Formula, Space group, System, Theory, Calculated widest DOS gap near the Fermi level E_F [eV], Calculated E_LUMO − E_HOMO [eV]
In2Al5P2As5, R3m, "S substituting for P (next to 1 Al and 3 In), 12.5% S", hybrid DFT (HSE06), 1.293, 0.000